Computed values

transition-state theory on ωB97M-V//r2SCAN+rVV10 gives the reaction O-[C4H12NSi]* + HfCl4 → O-HfCl3* + [C4H12NSi]Cl at a full inhibitor layer of bis(dimethylamino)dimethylsilane (bound by SiMe2(NMe2)2 + H* → SiC4H12N* + C2H7N; 0.7 per nm²) on methylated amorphous SiO2 (a model of SiOCH), with 2.8 Si-CH3 and 1.4 OH per nm² (1.45 nm² cell, gas at 10 Pa) (remark: not checked against measurements; one patch of a glass that a learned potential made; the slab may have a lower form; with estimated vibrations) a lg(r$_{net}$ / s⁻¹) per site, competing pathways excluded, T = 150 °C of -14.1, a lg(r$_{net}$ / s⁻¹) per site, competing pathways excluded, T = 250 °C of -11.4 and a lg(r$_{net}$ / s⁻¹) per site, competing pathways excluded, T = 350 °C of -9.5.